{"compound": "CaGa2S4 (calcium thiogallate)", "space_group": "Fddd, orthorhombic", "method": "r2SCAN shifted to the HSE06 gap", "onset of direct absorption at 1 per μm [eV]": 4.36, "theoretical onset above band gap [eV]": 0.41, "onset of direct absorption at 10 per μm [eV]": 4.66, "direct absorption at 589 nm [per μm]": 0.00, "efficiency of an ideal solar cell 0.5 μm thick by direct absorption [%]": 0.0}
{"compound": "TiRb2Cl4F2", "space_group": "C2/m, monoclinic", "method": "r2SCAN+rVV10 shifted to the HSE06 gap", "onset of direct absorption at 1 per μm [eV]": 3.82, "theoretical onset above band gap [eV]": 0.33, "onset of direct absorption at 10 per μm [eV]": 3.95, "direct absorption at 589 nm [per μm]": 0.00, "efficiency of an ideal solar cell 0.5 μm thick by direct absorption [%]": 0.4}